Crystal  Space group  Method  Result
Ca4Y4Mn3SnNb4O24  P1  DFT-r2SCAN  volume 12.5 Å³ per atom
SbAsOSeS  No. 14  r2SCAN+D4  density 4.57 g/cm³; energy above competing phases 68 meV/atom